Computed values

Calculations on a Ga atom (with a share of the trapped electrons; neighbours O at 1.85, 1.87 and 1.89 Å; nearest metal Ga at 2.46 Å; 1.64 Å from the defect) at an O vacancy with one H 2.2 Å away (charge -1; as H on metal; the missing O was bonded to 2 Ga and 2 Zn; the metals nearest to the vacant site are Ga at 1.4 Å, Ga at 1.6 Å, Zn at 2.1 Å, Zn at 2.6 Å and Zn at 2.7 Å) in amorphous Ga-Zn-O with Ga:Zn = 1:1 with r2SCAN meta-GGA (remark: not checked against measurements; a learned potential made the glass; metals trap two of the electrons; without the cell's charged background, about 0.2 eV higher per unit of positive charge; with the core hole its sign may differ) yield an initial-state ΔBE(Ga 1s) vs. the Ga mean in the defect-free film of -0.29 eV and a Ga 1s binding energy shift in the initial-state approximation, relative to the same atom without the defect of -0.09 eV.